Calculated properties

At the r²SCAN level, RuMoTi<sub>2</sub> in P4/mmm shows a magnitude of the Mo quadrupole coupling constant of 0.879 MHz, a highest ν<sub>NQR</sub>(Mo) of 0.264 MHz, a ruthenium electric field gradient (V<sub>zz</sub>) of 3.05 ×10²¹ V/m², an EFG asymmetry parameter η at the Ru site of 0.00, a magnitude of the Ru quadrupole coupling constant of 34.0 MHz and a highest ν<sub>NQR</sub>(Ru) of 10.2 MHz.
According to HSE, NpSc<sub>3</sub>Cs<sub>3</sub>S<sub>8</sub> in R-3m has a calculated direct gap E<sub>g</sub>^dir of 2.86 eV.
At the r²SCAN level, MnFe2AlC in C2/m shows a density of states at the Fermi level of 0.32 per eV per atom.
According to r²SCAN, NiLa<sub>2</sub>Ca in Cmcm has a Ca 3d partial density of states at the Fermi level per eV per Ca atom of 0.53, a La 5d partial density of states at the Fermi level per eV per La atom of 0.87, a La 4f partial density of states at the Fermi level per eV per La atom of 0.084 and a Ni 3d partial density of states at the Fermi level per eV per Ni atom of 0.29.
According to r²SCAN+U, Mn<sub>3</sub>CoLa<sub>4</sub>O<sub>12</sub> in P-1 has a J<sub>s</sub> of 0.68 T.
According to r²SCAN, SnNiSe<sub>4</sub> in Imma has a formation energy per atom of -0.30 eV/atom.
At the r²SCAN level, Cs<sub>3</sub>B<sub>12</sub>H<sub>12</sub>At in R-3m shows a calculated direct gap E<sub>g</sub>^dir of 4.66 eV, a calculated SOC-corrected band gap of 3.94 eV and a calculated smallest direct gap including spin–orbit coupling (SOC) of 3.94 eV.
According to r²SCAN+rVV10 shifted to the HSE06 gap, NpNa<sub>2</sub>Cs<sub>2</sub>S<sub>4</sub> in C2/m has a RI at 589 nm (10° from the c axis) of 2.06, a refractive index at 589 nm nearly normal to the ac plane of 2.17 and a n (λ = 589 nm, E at 31° to a) of 2.18.
At the r²SCAN level, Rh<sub>5</sub>TiMg<sub>2</sub>B<sub>2</sub> in P4/mbm shows a magnesium electric field gradient (V<sub>zz</sub>) of -0.30 ×10²¹ V/m², an EFG asymmetry parameter η at the Mg site of 0.20, a magnitude of the Mg quadrupole coupling constant of 1.43 MHz, a highest ν<sub>NQR</sub>(Mg) of 0.426 MHz, a titanium electric field gradient (V<sub>zz</sub>) of -2.66 ×10²¹ V/m² and an EFG asymmetry parameter η at the Ti site of 0.00.
According to r²SCAN, InRh<sub>4</sub>Y<sub>3</sub> in P4/mmm has a rhodium electric field gradient (V<sub>zz</sub>) of 4.14 ×10²¹ V/m², an EFG asymmetry parameter η at the Rh site of 0.57, an indium electric field gradient (V<sub>zz</sub>) of -0.97 ×10²¹ V/m², an EFG asymmetry parameter η at the In site of 0.00, a magnitude of the In quadrupole coupling constant of 18.1 MHz and a highest ν<sub>NQR</sub>(In) of 3.01 MHz.
At the r²SCAN+rVV10 level, Bi<sub>2</sub>YK<sub>3</sub>Te<sub>6</sub> in C2/m shows a NN Y–Te separation of 3.11 Å, a NN Bi–Te separation of 3.15 Å and a NN K–Te separation of 3.49 Å.
According to r²SCAN+rVV10, Sn<sub>3</sub>AgK<sub>3</sub>Se<sub>8</sub> in P4/nbm has an energy above the convex hull of 1 meV per atom, a cohesion energy of 3.32 eV/atom, a calculated density of 4.60 g cm⁻³ and an E<sub>form</sub> (SOC) of -0.792 eV/atom. Experimentally, Sn3AgK3Se8 (P4/nbm) has a density of 4.592 g/cm³ (tetragonal, single crystal, calculated from X-ray cell).